Computed values

Crystal, Case, Theory, Remark, Result
gaseous SnCl2(NHMe2), name: dichloro(dimethylamine)tin, ωB97M-V//ωB97X-D3(BJ), -, weight of Sn-centered 5p orbitals in the relaxed anion's excess-electron orbital 90 %; weight of Cl-centered 3p orbitals in the relaxed anion's excess-electron orbital 7 %; rms radius of the anion orbital holding the extra electron after geometry relaxation 2.0 Å
gaseous SnMe(NH2), name: amido(methyl)tin, ωB97M-V//ωB97X-D3(BJ), -, weight of Sn-centered 5p orbitals in the relaxed anion's excess-electron orbital 89 %; weight of N-centered 2p orbitals in the relaxed anion's excess-electron orbital 6 %; rms radius of the anion orbital holding the extra electron after geometry relaxation 2.3 Å
gaseous Sn(SiH3)3, name: tris(silyl)tin, ωB97M-V//ωB97X-D3(BJ), -, weight of Sn-centered 5p orbitals in the relaxed anion's excess-electron orbital 55 %; weight of Sn-centered 5s orbitals in the relaxed anion's excess-electron orbital 20 %; weight of H-centered 1s orbitals in the relaxed anion's excess-electron orbital 10 %; weight of Si-centered 3p orbitals in the relaxed anion's excess-electron orbital 10 %; rms radius of the anion orbital holding the extra electron after geometry relaxation 2.2 Å
gaseous SnMe(NH2)2, name: diamido(methyl)tin, ωB97M-V//ωB97X-D3(BJ), -, weight of Sn-centered 5p orbitals in the relaxed anion's excess-electron orbital 47 %; weight of Sn-centered 5s orbitals in the relaxed anion's excess-electron orbital 25 %; weight of C-centered 2p orbitals in the relaxed anion's excess-electron orbital 9 %; weight of N-centered 2p orbitals in the relaxed anion's excess-electron orbital 8 %; weight of H-centered 1s orbitals in the relaxed anion's excess-electron orbital 6 %; rms radius of the anion orbital holding the extra electron after geometry relaxation 2.0 Å
gaseous SnI2, name: tin diiodide, ωB97M-V//ωB97X-D3(BJ), -, weight of Sn-centered 5p orbitals in the relaxed anion's excess-electron orbital 84 %; weight of I-centered 5p orbitals in the relaxed anion's excess-electron orbital 13 %; rms radius of the anion orbital holding the extra electron after geometry relaxation 2.2 Å
gaseous SnMeCl, name: chloro(methyl)tin, ωB97M-V//ωB97X-D3(BJ), -, weight of Sn-centered 5p orbitals in the relaxed anion's excess-electron orbital 92 %; weight of Cl-centered 3p orbitals in the relaxed anion's excess-electron orbital 4 %; rms radius of the anion orbital holding the extra electron after geometry relaxation 2.1 Å
gaseous SnMe2(OH), name: hydroxodimethyltin, ωB97M-V//ωB97X-D3(BJ), -, weight of Sn-centered 5p orbitals in the relaxed anion's excess-electron orbital 48 %; weight of Sn-centered 5s orbitals in the relaxed anion's excess-electron orbital 24 %; weight of C-centered 2p orbitals in the relaxed anion's excess-electron orbital 16 %; weight of H-centered 1s orbitals in the relaxed anion's excess-electron orbital 6 %; rms radius of the anion orbital holding the extra electron after geometry relaxation 2.0 Å
gaseous SnH2(iPr), name: dihydrido(isopropyl)tin, ωB97M-V//ωB97X-D3(BJ), -, weight of Sn-centered 5p orbitals in the relaxed anion's excess-electron orbital 62 %; weight of Sn-centered 5s orbitals in the relaxed anion's excess-electron orbital 19 %; weight of H-centered 1s orbitals in the relaxed anion's excess-electron orbital 9 %; weight of C-centered 2p orbitals in the relaxed anion's excess-electron orbital 9 %; rms radius of the anion orbital holding the extra electron after geometry relaxation 2.0 Å
gaseous SnH2I, name: dihydridoiodotin, ωB97M-V//ωB97X-D3(BJ), -, weight of Sn-centered 5p orbitals in the relaxed anion's excess-electron orbital 49 %; weight of Sn-centered 5s orbitals in the relaxed anion's excess-electron orbital 20 %; weight of I-centered 5p orbitals in the relaxed anion's excess-electron orbital 16 %; weight of H-centered 1s orbitals in the relaxed anion's excess-electron orbital 13 %; rms radius of the anion orbital holding the extra electron after geometry relaxation 2.1 Å
gaseous SnF(NH2)2, name: diamidofluorotin, ωB97M-V//ωB97X-D3(BJ), -, weight of Sn-centered 5p orbitals in the relaxed anion's excess-electron orbital 33 %; weight of Sn-centered 5s orbitals in the relaxed anion's excess-electron orbital 29 %; weight of N-centered 2p orbitals in the relaxed anion's excess-electron orbital 24 %; weight of F-centered 2p orbitals in the relaxed anion's excess-electron orbital 5 %; rms radius of the anion orbital holding the extra electron after geometry relaxation 2.0 Å
gaseous SnMe3(CF3), name: trimethyl(trifluoromethyl)tin, ωB97M-V//ωB97X-D3(BJ), the ion is at best metastable, weight of Sn-centered 5p orbitals in the relaxed anion's excess-electron orbital 37 %; weight of C-centered 2p orbitals in the relaxed anion's excess-electron orbital 19 %; weight of Sn-centered 5s orbitals in the relaxed anion's excess-electron orbital 18 %; weight of C-centered 2s orbitals in the relaxed anion's excess-electron orbital 12 %; excess-electron MO fraction outside the free atoms' occupied AO shells (optimized anion) 6 %; rms radius of the anion orbital holding the extra electron after geometry relaxation 2.2 Å
gaseous SnMe2Br2, name: dibromodimethyltin, ωB97M-V//ωB97X-D3(BJ), -, weight of Sn-centered 5p orbitals in the relaxed anion's excess-electron orbital 34 %; weight of Br-centered 4p orbitals in the relaxed anion's excess-electron orbital 29 %; weight of Sn-centered 5s orbitals in the relaxed anion's excess-electron orbital 23 %; weight of C-centered 2p orbitals in the relaxed anion's excess-electron orbital 7 %; rms radius of the anion orbital holding the extra electron after geometry relaxation 2.3 Å
gaseous SnCl(NH2), name: amidochlorotin, ωB97M-V//ωB97X-D3(BJ), -, weight of Sn-centered 5p orbitals in the relaxed anion's excess-electron orbital 93 %; weight of Cl-centered 3p orbitals in the relaxed anion's excess-electron orbital 5 %; rms radius of the anion orbital holding the extra electron after geometry relaxation 2.1 Å
gaseous SnH2(NH2), name: amidodihydridotin, ωB97M-V//ωB97X-D3(BJ), -, weight of Sn-centered 5p orbitals in the relaxed anion's excess-electron orbital 61 %; weight of Sn-centered 5s orbitals in the relaxed anion's excess-electron orbital 22 %; weight of H-centered 1s orbitals in the relaxed anion's excess-electron orbital 13 %; rms radius of the anion orbital holding the extra electron after geometry relaxation 1.9 Å
gaseous SnCl(OMe), name: chloro(methoxo)tin, ωB97M-V//ωB97X-D3(BJ), -, weight of Sn-centered 5p orbitals in the relaxed anion's excess-electron orbital 90 %; weight of Cl-centered 3p orbitals in the relaxed anion's excess-electron orbital 4 %; rms radius of the anion orbital holding the extra electron after geometry relaxation 2.1 Å
gaseous Sn(nBu)Cl2, name: butyldichlorotin, ωB97M-V//ωB97X-D3(BJ), -, weight of Sn-centered 5p orbitals in the relaxed anion's excess-electron orbital 34 %; weight of C-centered 2p orbitals in the relaxed anion's excess-electron orbital 22 %; weight of Sn-centered 5s orbitals in the relaxed anion's excess-electron orbital 21 %; weight of Cl-centered 3p orbitals in the relaxed anion's excess-electron orbital 14 %; rms radius of the anion orbital holding the extra electron after geometry relaxation 2.2 Å